First-principles data

optB88-vdW predicts that manganese sulfate (space group Cmcm) (remark: in its own antiferromagnetic order) has a magnetic moment of 0.00 μB/atom.
PBE+U predicts that europium iron garnet (Eu3Fe5O12) has a magnetic moment of 0.65 μB/atom. When Eu3Fe5O12 (Ia-3d) is measured, the saturation moment per atom is 0.139 μB (garnet, 0 K).